| formula | symmetry | case | method | remark | result |
|---|---|---|---|---|---|
| rock-salt MgO with 4 Be for Mg in 16 formula units | - | one quasi-random cell, (111) film at -2% biaxial strain, space group P1, pseudocubic axes a ≤ b ≤ c | LDA | the same calculation in PBEsol on the r2SCAN+rVV10 structure missed its lab check; for one orientation of the dopants | high-frequency dielectric constant along a 3.14; ion-clamped dielectric constant along b 3.13; ε∞ along c 3.14 |
| adlayer of CN on the Si-terminated (110) surface of Mo3Si | - | 1.35 nm² cell | rev-vdW-DF2 | not checked against measurements; the surface itself rearranges; at best metastable in rev-vdW-DF2; may be far too high, as forms that rebuild the surface were set aside | adlayer formation energy per adsorbate at 13.3 nm⁻², from CH4(g), NH3(g) and H2(g) 2.94 eV |
| H⁻ formation from gaseous CHF2CF2CHF2 by electron-induced ion-pair dissociation, leaving CHF2CF2CF2⁺ | - | parent molecule: 1,1,2,2,3,3-hexafluoropropane | PBE0-D3(BJ)//ωB97X-D3(BJ) | not checked against measurements | thermochemical threshold at 0 K 12.49 eV |
| Si(100)-2×1 fully covered by H-Si-Si-H dimers | - | recoil ejection of SiH from the surface, kick 25° from the outward normal at a random open azimuth to the group SiH as a whole, which has 3 Si-Si bonds to the surface and whose Si lies 1.39 Å below the highest atom, 1.18 nm² cell at 0 K, one trajectory after a recoil of 9.44 eV | r²SCAN molecular dynamics | - | net potential-energy increase ΔEp after 124.85 fs 7.40 eV; net potential-energy increase ΔEp after 175.49 fs 7.47 eV; net potential-energy increase ΔEp after 232.69 fs 7.68 eV |
| YAG (Y3Al5O12) | Ia-3d | Ga on Al's site, on the 24d site with 4 O neighbours at a mean 1.77 Å, with the pure elements as reservoirs | rev-vdW-DF2 with HSE06 band edges | not checked against measurements | defect formation energy E^f for a mid-gap Fermi level 2.95 eV; preferred defect charge q with the electron chemical potential at mid-gap 0.00 e |
| amorphous Si3N4 with 4.3 NH2 and 4.3 NH per 100 Å² of surface | - | reaction N-H* + HfCl4 → N-HfCl3* + HCl at a full inhibitor layer of acetylacetone (enol) (bound by Hacac + NH2* → C5H7O2* + NH3; 3.4 per nm²), 1.16 nm² cell | r²SCAN+rVV10 | not checked against measurements; its edge-sharing tetrahedra may be unusually reactive; one patch of a glass that a learned potential made; the slab has a lower form | energy of the separated products relative to the separated reactants 1.13 eV |
| amorphous HfO2 film surface with an areal OH density of 6.7/nm² | - | reaction O-[C6H11]* + HfCp(NMe2)3 → O-Hf(C5H5)(NMe2)2* + [C6H11]NMe2 (HfCp(NMe2)3 = (cyclopentadienyl)tris(dimethylamido)hafnium) at a full inhibitor layer of 3-hexyne (bound by hexyne + H* → C6H11*; 2.5 per nm²), less one molecule per cell,, 1.19 nm² cell, gas at 10 Pa | transition-state theory on HSE06-D3(BJ)//r²SCAN+rVV10 | not checked against measurements; an unconfirmed saddle; one patch of a glass that a learned potential made; with estimated vibrations | log10 of the rate constant from the adsorbed state in s⁻¹ at 250 °C -6.5 |
| amorphous form of InGaZnO4 | - | In atom (bonded to 6 O; 2.65 Å from the defect) at an O vacancy holding two H (charge +2; as one H on metal and a hydroxyl; the missing O was bonded to 3 In and 1 Zn; nearest metals In at 1.8 Å, Zn at 2.0 Å, In at 2.4 Å, In at 2.6 Å and Ga at 3.5 Å) | r2SCAN | such values missed their lab check, which had only other elements; a learned potential made the glass; includes a lasting rearrangement of the glass | quadrupole coupling constant C_Q of ¹¹⁵In -399 MHz; quadrupole asymmetry parameter η 0.45 |
| Ge(100)-2×1 with the dangling bond of every dimer atom saturated by one Br | - | etch step (*Ge)2(*GeBr)GeBr + HBr(g) → (*Ge)(*GeBr)GeBr2 + *GeH (HBr breaking the Ge-Ge back bond), 1.28 nm² cell | r²SCAN+rVV10 | this method missed its lab check on barriers; a higher saddle may lie on the way; a lower path may exist | intrinsic activation barrier (referenced to the adsorbed reactants) 1.76 eV; barrier height relative to the separated reactants 1.54 eV; Ea,rev 1.07 eV; overall Ea (max. rise from any state to a later state) 1.76 eV |
| bixbyite dysprosium(III) oxide | - | P_O | HSE06 | an unsure finite-size correction; the host's gap may be too narrow; not checked against measurements; 4f levels left out | (5+/+) defect level above the top of the valence band 2.41 eV; (5+/+) defect level below the bottom of the conduction band 3.07 eV |
| nickel monoaluminide (NiAl) | Pm-3m, no. 221 | H_i, most stable site, H next to 2 Ni | r2SCAN | - | H LVM energy (lowest of 3 modes, fixed host) 83 meV; H vibrational energy ħω (middle of three modes, frozen host lattice) 83 meV; energy of the highest of the three local vibrational modes of H in a frozen host lattice 218 meV |
| isolated neutral Sn–Pb atom pair | - | lowest electronic state found, spin-unrestricted | scalar-relativistic ωB97M-V | unlike r2SCAN's | excess of α over β electrons at an interatomic distance of 0.5 Å 2 |
| 3C-carborundum | F-43m, no. 216 | Ar_i, in the growth that favours it most, with chemical potentials relative to the elements of 0 eV for Ar | r²SCAN with HSE06 band edges | a lower state may be missing; not checked against measurements | defect formation energy of the +2 charge state for EF at the valence band edge 11.60 eV; defect formation energy of the +1 charge state for EF at the valence band edge 13.02 eV; defect formation energy of the 0 charge state for EF at the valence band edge 15.15 eV; defect formation energy E^f for a mid-gap Fermi level 13.83 eV |
| hcp-Ru STGB (11-24)[1-100] with B solute | - | one solute atom per 0.65 nm² | RPBE | only its sign in r2SCAN was checked against measurements | Rice-Wang strengthening energy per solute atom (positive = strengthening, negative = embrittling), solute left at its as-cleaved site 0.41 eV |
| gaseous Al(NEt2)3⁺ | - | doublet, cation of: tris(diethylamido)aluminium | ωB97X-D3(BJ) | - | zero point energy (ZPE) 11.423 eV |
| isolated neutral S–Ru atom pair | - | lowest electronic state found, head-on collision, by centre-of-mass energy | scalar-relativistic MP2 | not checked against measurements | apsis of the collision at 1 eV 1.565 Å; apsis of the collision at 3 eV 1.515 Å; apsis of the collision at 10 eV 1.398 Å; apsis of the collision at 30 eV 1.230 Å; apsis of the collision at 100 eV 1.001 Å; apsis of the collision at 1000 eV 0.544 Å |
| amorphous indium gallium zinc oxide (In:Ga:Zn = 1:4:1 in atomic ratio) with interstitial hydrogen | - | Fermi level at the conduction band minimum, against ½H2 | DD-PBE0 | a learned potential made the glass; not checked against measurements | σ(E_f) at the most stable site across samples, q = +1 0.19 eV; SD over samples of E_f at the most stable site (q = -1, hydride only at q = -1) 0.27 eV |
| gas-phase dissociation AlH2(iBu) → AlH(iBu) + H | - | - | B2GP-PLYP-D3(BJ)//ωB97X-D3(BJ) | not checked against measurements | BDE at 0 K 3.50 eV |
| (101)-oriented α-cristobalite SiO2 with 4.9 single surface silanol groups per square nanometer | - | etch step (*CH2)2(*O)SiF + HCl(g) → (*CH2)2SiClF + *OH (HCl breaking the Si-O back bond; CH2 in place of two of the site's O neighbours), 1.63 nm² cell | r²SCAN+rVV10 | the saddle covers only a later part of the step; the saddle covers only part of the step | zero-point energy term ΔZPE in the reaction barrier from the adsorbed state 0.08 eV; change in zero-point energy from the separated reactants to the transition state 0.14 eV |
| molybdenite (molybdenum(IV) sulfide) | P63/mmc, no. 194 | nearest-neighbor W_Mo–O_S pair, 2H polytype, at the measured lattice, charge 0, Cs symmetry, local vibrational mode: the highest of 3 | r2SCAN | - | harmonic vibrational frequency 558 cm-1; harmonic wavenumber after ¹⁶O → ¹⁸O isotopic substitution of the defect's oxygen 531 cm-1 |
| loss of one ligand from Al(N(CH3)2)3* to form Al(N(CH3)2)2* and N(CH3)2* on aluminum/cobalt-terminated CoAl(110) | - | - | rev-vdW-DF2 | this method missed its lab check; the program warned about an electronic state; the barrier may be far too high, as the path may not begin at the reactant's lowest pose | activation barrier relative to the adsorbed reactant 0.47 eV; apparent activation energy relative to the gas-phase reactant -2.08 eV |
| gas-phase dissociative ionization e⁻ + ZnCl2(PMe3) → ZnCl(PMe3) + Cl⁺ + 2 e⁻ | - | - | B2GP-PLYP-D3(BJ)//ωB97X-D3(BJ) | not checked against measurements | thermochemical threshold at 0 K 17.53 eV |
| beta-gallia | - | Mg_Ga, charge 0, spin 1/2, on the Ga site with 6 O at a mean 2.00 Å, about C1 symmetry, nucleus: O with 3 Ga at 1.84 to 1.96 Å, 3.05 Å from the atom with the most spin | HSE06 | - | ¹⁷O Fermi contact term -3.78 MHz; ¹⁷O dipolar hyperfine coupling T (A∥ = a_iso + 2T) -3.89 MHz; ¹⁷O quadrupolar coupling constant CQ 4.73 MHz; η 0.45; Voronoi atomic spin population ρ 0.020 electrons; local s-channel spin population (PAW-sphere projection) 0.001 electrons |
| amorphous indium gallium zinc oxide (In:Ga:Zn = 10:1:1 in atomic ratio) with interstitial hydrogen | - | 177-atom sample no. 2 | HSE06 + transition-state theory with r²SCAN prefactors | a learned potential made the glass; the activation energy is too high, to judge by measurements | log10 diffusion coefficient (cm²/s) of the defect with charge +1 at T = 100 °C -21.8; log10 diffusion coefficient (cm²/s) of the defect with charge +1 at T = 200 °C -17.0; log10 diffusion coefficient (cm²/s) of the defect with charge +1 at T = 300 °C -14.0; log10 diffusion coefficient (cm²/s) of the defect with charge +1 at T = 400 °C -11.9 |
| amorphous ternary oxide containing gallium and zinc in a mole ratio of 1 to 5 | - | O atom (bonded to 1 Ga and 3 Zn; 2.83 Å from the defect) at interstitial H (charge -1; as H on metal; nearest metals Zn at 1.7 Å, Zn at 1.8 Å, Zn at 2.6 Å, Zn at 3.3 Å and Zn at 3.3 Å) | r2SCAN | not checked against measurements; a learned potential made the glass; usually not the lowest form at this charge; without the cell's charged background, about 0.2 eV higher per unit of positive charge; with the core hole its sign may differ | initial-state O 1s core-level shift (CLS) from the mean O binding energy in the defect-free film 0.21 eV; O 1s BE shift (initial state only, same atom, defective minus pristine) 0.02 eV |
| gas-phase abstraction WH2Cp2 + H → WHCp2 + H2 | - | - | r²SCAN-D4//ωB97X-D3(BJ) | the same calculation in ωB97M-V missed its lab check on activation energies; strong spin-orbit coupling is left out | enthalpy of the doublet transition state relative to the separated reactants at 298 K -59.4 kJ/mol |
| polar orthorhombic (Pca21) ZrO2 with Al on 6.25% of the cation sites and compensating vacancies on 1.56% of the O sites | - | (111) film at +2% biaxial strain, one quasi-random Zr30Al2O63 cell, uniform polarization reversal with oxygen crossing the cation planes, through Pbcm | LDA | the same calculation in r2SCAN+rVV10 missed its lab check; the polar phase is strongly distorted; real films switch at far lower fields | ideal coercive field from the steepest point of the switching energy profile, forward 14.0 MV/cm; Ec,int from the path's maximum slope, backward direction 15.9 MV/cm |
| gas-phase reaction VO(NMe2)3 → V(O)H(NMe2)2 + MeN=CH2 | - | - | r²SCAN-D4//PBE0-D3(BJ) | not checked against measurements | enthalpy of reaction at 298 K 186.2 kJ/mol |
| amorphous indium gallium zinc oxide with an atomic ratio of In:Ga:Zn = 1:3:6 | - | Zn atom (bonded to 4 O; 3.88 Å from the defect) at an O vacancy (charge 0; the missing O was bonded to 1 In, 2 Ga and 1 Zn; nearest metals Ga at 1.6 Å, Ga at 1.7 Å, Zn at 1.8 Å, In at 2.8 Å and Ga at 3.2 Å) | r2SCAN | such values missed their lab check; a learned potential made the glass | ⁶⁷Zn NMR quadrupolar coupling parameter C_Q 23.4 MHz; quadrupole asymmetry parameter η 0.50 |
| gas-phase reaction SiI2(CH3)2 → SiI2CH3 + CH3 | - | - | r²SCAN+rVV10//PBE0-D3(BJ) | not checked against measurements | enthalpy of reaction at 298 K 338.7 kJ/mol |
| F-covered monoclinic HfO2(-111), 18.3 F atoms/nm² | - | reaction HfBr2* + F* + HBr(g) → HfBr3* + HF(g) at a top Hf atom (originally bonded to already come out onto the surface, 6.3 Å from its site, and has 6 F), in a rebuilt form of the surface, 1.31 nm² cell | r²SCAN+rVV10 | not checked against measurements; the surface has many rebuilt forms, and lower ones may exist; the surface is metastable, as it has a lower form | ΔE_rxn for the ligand-uptake step 0.28 eV |
| F–H bond cleavage in adsorbed HF, leaving F* and H*, on Al3Ta(110) with Al termination | - | - | harmonic transition-state theory on r²SCAN+rVV10//rev-vdW-DF2 | the same calculation in rev-vdW-DF2 missed its lab check on barriers | log₁₀ of the forward rate constant kf (s⁻¹) at 200 °C 11.9; log₁₀ of the forward rate constant kf (s⁻¹) at 300 °C 11.8; log₁₀ of the forward rate constant kf (s⁻¹) at 400 °C 11.8; log10 of the reverse reaction rate per site in s⁻¹ at unit coverages and 300 °C 0.7; log10 of the reactive sticking probability at 300 °C -0.1 |